First-principles data

formula  symmetry  method  remark  formation enthalpy [eV per atom]  measured
PdCsO6I  P312, No. 149  MACE-MPA-0+D3(BJ) (machine-learned potential)  -  -0.89  -
ordered ReS1.5Te0.5  Pm, No. 6  rVV10  -  -0.29  -
SrGe2Br5Cl  Cm, No. 8  PET-MAD-S 1.6 (machine-learned potential)  doubtful: it includes the strain energy of another functional's geometry  -1.31  -
Na2K2GeO4  C2/m, No. 12  PBEsol  -  -1.39  -
Mg2CdIr9 intermetallic  Imm2, No. 44  HSE06  -  -0.15  -
Ag2ZnSn intermetallic  I-4m2, No. 119  SOGGA11  -  -0.02  -
ordered PdSi0.75Ge0.25  Pm, No. 6  r²SCAN+SOC  -  -0.48  -
Cd3Mg2STe4  Imm2  PBEsol  -  -0.59  -
WFeIrRh intermetallic  I-4m2, No. 119  PET-OMat-S (machine-learned potential)  -  -0.20  -
Ti2PdAl3 intermetallic  R-3m, No. 166  r²SCAN-L  -  -0.62  -
sodium iridium telluride (NaIrTe2)  P63/mmc, No. 194  HSE06  doubtful: it includes the strain energy of another functional's geometry  -0.62  -
calcium carbonate (CaCO3)  Imm2, No. 44  r²SCAN+D3(BJ)  -  -2.43  CaCO3 (R-3c): formation enthalpy = -1206.9 kJ/mol (298 K)
Ti2N2S  P-3m1, No. 164  PET-OMAD-S (machine-learned potential)  -  -1.53  -
BaLa3Al8 intermetallic  P3m1, No. 156  r2SCAN  -  -0.42  -
Mg2TiCd intermetallic  P4/mmm, No. 123  AM05  not the ground state; doubtful  0.05  -
AuInAt4  I-4  PBEsol  -  -0.35  -
tantalum phosphide (Ta3P5)  Cmcm, No. 63  r2SCAN  -  -0.36  -
yttrium scandium gallium carbide (YSc2GaC)  P4/mmm, No. 123  HSE06  doubtful: it includes the strain energy of another functional's geometry  -0.74  -
Sc3Co6CdIn2  C2/m  AM05  doubtful: it includes the strain energy of another functional's geometry  -0.16  -
SiSb2Se4  R-3m  MS-B86bl  doubtful: it includes the strain energy of another functional's geometry  -0.05  -
IrTeBr  P3m1, No. 156  rev-vdW-DF2  -  -0.31  -
TiNb2Sn intermetallic  Ama2, No. 40  PBEsol  -  -0.26  -
Cd3InAlS6  R3m  rVV10  -  -0.71  -
MoTiAl2 intermetallic  P4/mmm, No. 123  r2SCAN  -  -0.36  -